GeO₄Ru in I4₁md was studied in a study of an altermagnet's splitting in HSE06 (with r2SCAN's k-mesh correction), where its HSE06 mean altermagnetic band splitting equals 0.094 eV.
Within a study of an altermagnet's splitting in HSE06 (with r2SCAN+U's k-mesh correction), HMnO₃Sb in Cc (remark: from a coarse k-mesh) is found to have a HSE06 mean altermagnetic band splitting of 0.043 eV.
Within a test of r2SCAN's magnetic order (no splitting calculated), LiNiO₂ in C2/c is found to have a HSE06 mean altermagnetic band splitting of 0.000 eV.
Within a study of an altermagnet's splitting in HSE06 (with r2SCAN's k-mesh correction), Mn2OF2 in Cc is found to have a HSE06 mean altermagnetic band splitting of 0.105 eV.
Within a study of an altermagnet's splitting in HSE06 (with PBE+U's k-mesh correction), spinel MgMn₂O₄ in I4₁/amd is found to have a HSE06 mean altermagnetic band splitting of 0.078 eV.
MgMn3Te4 in Pmma was studied in a study of an altermagnet's splitting in HSE06 (with r2SCAN+rVV10's k-mesh correction) (remark: from a coarse k-mesh), where its HSE06 mean altermagnetic band splitting equals 0.051 eV.
Ba3BeMn2O6 in C2 was studied in a study of an altermagnet's splitting in HSE06 (with r2SCAN's k-mesh correction) (remark: from a coarse k-mesh), where its HSE06 mean altermagnetic band splitting equals 0.035 eV.
Within a test of r2SCAN+U+rVV10's magnetic order (no splitting calculated), Cl₆TlW in P4₂/mmc is found to have a HSE06 mean altermagnetic band splitting of 0.000 eV.
F₅MoV in C2/c was studied in a study of an altermagnet's splitting in HSE06 (with r2SCAN+U's k-mesh correction), where its HSE06 mean altermagnetic band splitting equals 0.030 eV.
Within a study of an altermagnet's splitting in HSE06 (with r2SCAN's k-mesh correction), MgMnS₂ in C2/c (remark: from a coarse k-mesh) is found to have a HSE06 mean altermagnetic band splitting of 0.074 eV.
H₆K₃Re in Fm-3m was studied in a test of r2SCAN's magnetic order (no splitting calculated), where its HSE06 mean altermagnetic band splitting equals 0.000 eV.
LaMnO₆Sb in P312 was studied in a test of r2SCAN+U's magnetic order (no splitting calculated), where its HSE06 mean altermagnetic band splitting equals 0.000 eV.
Within a test of r2SCAN's magnetic order (no splitting calculated), NiO₆Re₂ in P4₂/mnm is found to have a HSE06 mean altermagnetic band splitting of 0.000 eV.
Li₂MnS₂ in I2₁2₁2₁ was studied in a study of an altermagnet's splitting in HSE06 (with PBEsol's k-mesh correction) (remark: from a coarse k-mesh), where its HSE06 mean altermagnetic band splitting equals 0.048 eV.
F₆MnNi₂ in P-42₁m was studied in a study of an altermagnet's splitting in HSE06 (with r2SCAN+U's k-mesh correction), where its HSE06 mean altermagnetic band splitting equals 0.057 eV.
Within a test of r2SCAN+U's magnetic order (no splitting calculated), MnFe2Sb3O12 in I41md is found to have a HSE06 mean altermagnetic band splitting of 0.000 eV.
Br₂ClCrCs in Cc was studied in a study of an altermagnet's splitting in HSE06 (with r2SCAN+rVV10's k-mesh correction) (remark: from a coarse k-mesh), where its HSE06 mean altermagnetic band splitting equals 0.109 eV.
Within a test of r2SCAN+U's magnetic order (no splitting calculated), FMnO in Pmn2₁ is found to have a HSE06 mean altermagnetic band splitting of 0.000 eV.
F₄TiTl in C2/c was studied in a test of r2SCAN+rVV10's magnetic order (no splitting calculated), where its HSE06 mean altermagnetic band splitting equals 0.000 eV.
Within a study of an altermagnet's splitting in HSE06 (with r2SCAN's k-mesh correction), F₆LiNaNi₂ in Pc (remark: from a coarse k-mesh) is found to have a HSE06 mean altermagnetic band splitting of 0.010 eV.
Ba2CrTaO6 in P63/mmc was studied in a test of r2SCAN+U's magnetic order (no splitting calculated), where its HSE06 mean altermagnetic band splitting equals 0.000 eV.
Within a study of an altermagnet's splitting in HSE06 (with r2SCAN+U's k-mesh correction), FeClF2 in P42/mnm is found to have a HSE06 mean altermagnetic band splitting of 0.073 eV.
Within a study of an altermagnet's splitting in HSE06 (with r2SCAN's k-mesh correction), LiMnH3 in R3c is found to have a HSE06 mean altermagnetic band splitting of 0.066 eV.
Within a study of an altermagnet's splitting in HSE06 (with r2SCAN's k-mesh correction), MnCrVS3 in Cc (remark: from a coarse k-mesh) is found to have a HSE06 mean altermagnetic band splitting of 0.080 eV.
GeNaO₄V in Pnma was studied in a test of r2SCAN+U's magnetic order (no splitting calculated), where its HSE06 mean altermagnetic band splitting equals 0.000 eV.
Within a test of r2SCAN+U's magnetic order (no splitting calculated), Ca₃MnO₄ in C2/m is found to have a HSE06 mean altermagnetic band splitting of 0.000 eV.
CaMnO₇P₂ in P-1 was studied in a test of r2SCAN+U's magnetic order (no splitting calculated), where its HSE06 mean altermagnetic band splitting equals 0.000 eV.
AsCsMn₂Te in I4mm was studied in a study of an altermagnet's splitting in HSE06 (with r2SCAN+rVV10's k-mesh correction), where its HSE06 mean altermagnetic band splitting equals 0.347 eV.
CdO₅OsSr in C2/c was studied in a study of an altermagnet's splitting in HSE06 (with r2SCAN's k-mesh correction) (remark: from a coarse k-mesh), where its HSE06 mean altermagnetic band splitting equals 0.055 eV.
Within a study of an altermagnet's splitting in HSE06 (with r2SCAN+rVV10's k-mesh correction), CsMnO₄P in Pna2₁ (remark: from a coarse k-mesh) is found to have a HSE06 mean altermagnetic band splitting of 0.015 eV.
Within a test of r2SCAN+U's magnetic order (no splitting calculated), double perovskite La₂LiMoO₆ is found to have a HSE06 mean altermagnetic band splitting of 0.000 eV.
Within a test of r2SCAN's magnetic order (no splitting calculated), AgCl₃Co₂Se in R-3m is found to have a HSE06 mean altermagnetic band splitting of 0.000 eV.